Compound	Space group	Theory	Calculated E_gap [eV]
KFeTi2O6	C2/c	r²SCAN+U	3.19